formula; symmetry; theory; electron effective mass parallel to the layers [m_0]; density-of-states mass of conduction electrons [m_0]; CB effective density of states at 300 K [cm^-3]; energy separation to the next conduction band [eV]; hole effective mass m_h* [m_0]; intralayer hole effective mass [m_0]
SrH₂Cl₂; C2/m, No. 12; r2SCAN+rVV10; 1.1; 3.8; 1.9e+20; 0.73; 5.2; 5.0